1. an isolated pair of neutral Ga and Hf atoms, lowest electronic state found, positive if the Hf end is positive: scalar-relativistic r²SCAN μ at 2.4 Å separation 1.41 D